Computed values

At the PBE level, Au on Pd(100) at −2% strain, at 370 K and 3 ML/s shows a descent barrier of 0.483 eV.